Computed values

crystal; space group; case; functional; local magnetic moment on the Co atom in charge state -1, within its PAW sphere [Bohr magnetons]; local magnetic moment on the Co atom in charge state -2, within its PAW sphere [Bohr magnetons]
ScAl7N8; Cm; Co on Al's site, an ordered alloy, on the 2a site with 4 N neighbours at a mean 1.91 Å; r2SCAN; 2.48; 1.92